Task: estimate the PET-OMat-S (machine-learned potential) result for CdMgSSe (P3m1).
Answer: lowest zone-centre optic mode frequency (negative when imaginary) 26.10 cm⁻¹